* trigonal Ca3Ga3TaSi2O14 in #150, free carriers (electrons): HSE06+SOC thermoelectric power at 600 K and a carrier density of 1e+18 cm⁻³ -585 uV/K, thermoelectric power at 600 K and a carrier density of 1e+19 cm⁻³ -388 uV/K, thermoelectric power at 600 K and a carrier density of 1e+20 cm⁻³ -206 uV/K, thermoelectric power at 600 K and a carrier density of 1e+21 cm⁻³ -71 uV/K
* alpha-Ca(BH4)2 in #70: r2SCAN (remark: has imaginary modes) maximum phonon frequency 2485 cm⁻¹, highest zone-center longitudinal optical phonon frequency 2483 cm⁻¹